LDA gives H3OI (R3m) (constrained to the H3OBr lattice) (remark: doubtful: it relaxed to a cell whose proportions differ from the given one's by over 8%) a lowest optical phonon at the zone centre (negative if imaginary) of 219.7 cm⁻¹. MACE-MPA-0 (machine-learned potential) gives Zr4NiCu (I422) a lowest optical phonon at the zone centre (negative if imaginary) of 73.79 cm⁻¹.